H interstitial in 2:2:1 (In:Ga:Zn) amorphous In-Ga-Zn oxide, site average, O bonded to 2×In + 2×Zn; r2SCAN meta-GGA (remark: a learned potential made the glass; not checked against measurements); ΔE relative to the O-site average, q = +1 -0.07 eV
a-InGaZnO$_{4}$ containing one V_O, O-site average, CN(O–In) = 3; r2SCAN meta-GGA (remark: a learned potential made the glass; not checked against measurements); ΔE relative to the O-site average, q = +2 0.05 eV